Computed values

GaN(0001) surface with hydrogen adatoms, neutral Al atom on Ga's site, 3/4 ML H, 1.05 nm² supercell by r²SCAN+rVV10 => mean length of the Al atom's bonds to the host (in the top atomic layer (a covered site)) 1.91 Å, mean length of the Al atom's bonds to the host (in the top atomic layer (a threefold site)) 1.83 Å, mean distance from Al in the third atomic layer to its bonded host neighbours 1.89 Å, mean length of the Al atom's bonds to the host (in the fifth atomic layer) 1.89 Å